First-principles data

formula & space group & system & functional & avg. NN distance r$_{NN}$ [Å] & separation of the film's two opposite outermost atomic planes [Å] & minimum interatomic distance [Å] \\
\hline
BiMnSe$_{3}$ & P2$_{1}$/m & (010)-oriented surface, 3.6 Å film & DFT (PBEsol) & 2.473 & 2.550 & 2.339 \\